When FeTi4 in No. 139 is calculated with r2SCAN, the bare plasma frequency ωpl is 3.34 eV, the √⟨v_F²⟩ is 2.75 ×10⁵ m/s, the ρ0λ product is 13.0 ×10⁻¹⁶ Ω m², the lowest plasma frequency ωp is 2.22 eV, the max. plasma freq. is 3.78 eV and the best-axis ρλ is 9.97 ×10⁻¹⁶ Ω m². We ran r2SCAN on GaZnBa2 in No. 11 and found that its mean atomic volume is 34.4 Å³/atom.